{"formula": "aqueous [La(SO4)(H2O)8]⁺", "case": "capped square antiprismatic, singlet, ligand bound by 1 sulfuryl O; ligand, in any protonation state: sulfate", "xc": "B3LYP-D4/C-PCM with 12 explicit outer waters", "mean bond length from La to the ligand's sulfuryl O [Å]": 2.513, "average La–O distance to the coordinated water molecules [Å]": 2.693, "number of H-bonds donated by the solute to the outer waters": 13, "n_HB accepted from outer-shell waters": 9}